Calculated properties

We ran r2SCAN+rVV10 on the etch step (*N)2(*NH)Si(OH) + HF(g) + HF(g) → (*N)2SiF(OH)···*NH2 + HF(g) (HF adding across the Si-N back bond (to *NH), with a second HF as the proton's relay) on β-Si3N4(0001) with 6.0 OH and 6.0 NH per nm² (1.50 nm² cell) (remark: one edge is a state of the slab's back; the surface is metastable, as it has a lower form) and found that its highest occupied level of the slab (before the step, relative to vacuum) is -6.62 eV, its lowest unoccupied level of the slab (before the step, relative to vacuum) is -1.99 eV, its highest occupied level of the slab (after the step, with any gaseous product gone, relative to vacuum) is -6.23 eV and its lowest unoccupied level of the slab (after the step, with any gaseous product gone, relative to vacuum) is -1.60 eV.
We ran rev-vdW-DF2 with HSE06 band edges on Au_i in zinc-blende Ge0.5Si0.5 (chemical potentials referenced to the elemental phases) (remark: a lower state may be missing; not checked against measurements) and found that its formation energy with Fermi level in mid gap is 2.85 eV and its most stable charge with Fermi level in mid gap is 1 e.
When AlMe2Cl adsorbed on hydroxylated wurtzite ZnO(0001), with 5.6 bridging OH per nm² (coverage 0.92 per nm², reacted: split into AlC2H6 (on O) and Cl (on Zn), 1 Al-Cl bond opened) is calculated with ωB97M-V//r2SCAN+rVV10 (remark: not checked against measurements; the slab has an unscreened polarization field; counts from the monomer, though the vapour can be largely dimers; other products may be lower), the reactive adsorption energy from the gas (negative if exothermic) is -3.93 eV.
When H2O adsorbed on bare zinc-blende ZnS(110) (coverage 0.82 per nm², intact) is calculated with r2SCAN+rVV10, the deformation energy of the surface is 0.20 eV, the deformation energy of the adsorbate is 0.01 eV, the interaction energy of the deformed adsorbate and surface is -1.19 eV, the nonlocal dispersion term of the adsorption energy is -0.11 eV, the zero-point energy change on adsorption is 0.10 eV and the highest harmonic wavenumber of the adsorbate is 3622 cm-1.
We ran ωB97M-V//ωB97X-D3(BJ) on gaseous CH3SO2CH2 (remark: not checked against measurements) and found that its adiabatic ionization energy (the cation is rearranged) is 7.47 eV.
When Zr_Ga in β-Ga2O3 (q = +1 defects on Ga(oct) sites at 1E20/cm³, excl. free-carrier scattering, directional avg.) is calculated with PBEsol (partly with r2SCAN force constants) + T-matrix and Boltzmann transport (remark: the same calculation in r2SCAN missed its lab check on dopants that give free carriers; the defect's scattering is probably a little low), the lattice thermal conductivity at 300 K (free paths limited by boundaries to 20 nm) is 5.25 W/(m K), the lattice thermal conductivity at 300 K (free paths limited by boundaries to 100 nm) is 8.16 W/(m K) and the lattice thermal conductivity at 300 K (free paths limited by boundaries to 1000 nm) is 12.0 W/(m K).
We ran PBEsol on a suspended (111)-oriented film, 2.26 nm in thickness, of Pt in Fm-3m (10 monolayers, 300 K, transport along [10-1], projected onto atomic spheres) and found that its share of the ballistic conductance (layer 1 from the top) is 9.5 %, its share of the ballistic conductance (layer 2 from the top) is 10.8 %, its share of the ballistic conductance (layer 3 from the top) is 10.1 %, its share of the ballistic conductance (layer 4 from the top) is 9.9 % and its share of the ballistic conductance (layer 5 from the top) is 9.7 %.
When a shorted capacitor of polar (Pca21) HfO2 (001) between VO2-ended SrVO3(001) electrodes (8 cation planes thick, cubic perovskite SrVO3 strained to fit the film, abrupt single-domain model, polarization counted from cubic fluorite) is calculated with r2SCAN+rVV10 (remark: not checked against measurements; the electrode is strained by up to 7.2%; an electrode reconstructed; sensitive to spin), the electric displacement field in the film's middle is 63.2 μC/cm².
We ran DD-PBE0 on HSE06 geometries on the H_i-O_i associate in hexagonal La2O3 in P-3m1 (charge 0, spin 1/2, about Cs symmetry, nucleus: La with 7 O at 2.29 to 2.96 Å and 1 H at 2.81 Å, 4.1 Å from the atom with the most spin) (remark: this charge is never the stable one; the isotropic part lacks core polarization) and found that its isotropic ¹³⁹La hyperfine coupling a is 66.4 MHz and its axial ¹³⁹La hyperfine coupling b (A∥ = a + 2b) is 23.8 MHz.
When gaseous TaO(OMe) (name: methoxooxotantalum) is calculated with ωB97X-D3(BJ), the Hirshfeld charge on the Ta atom is 0.48 e, the Hirshfeld charge on the lone O on the central Ta is -0.40 e and the Hirshfeld charge on the methoxo ligand is -0.09 e.
When the aqueous cleavage of the B-O bond of [B(OH)F2-OSiH3]⁻ (a cluster model of borosilicate glass) by water (helped by H3PO4) (1 M etchant, +3 explicit H2O, dissociative route) is calculated with ωB97M-V/C-PCM//B3LYP-D4 (remark: this method missed its lab check), the Gibbs energy of the reactant complex relative to the separated reactants (25 °C) is 5.6 kJ/mol, the Gibbs energy of the first transition state relative to the separated reactants (B-O breaks and H transfer, 25 °C) is 72.3 kJ/mol, the Gibbs energy of the intermediate relative to the separated reactants (with the bond broken and nothing in its place, 25 °C) is 53.0 kJ/mol and the Gibbs energy of the product complex relative to the separated reactants (25 °C) is 13.8 kJ/mol.
We ran RPBE on a single vacancy at the (100) surface of face-centered cubic copper (without surface reconstruction) (remark: not checked against measurements) and found that its formation energy (against the bulk) is 0.47 eV.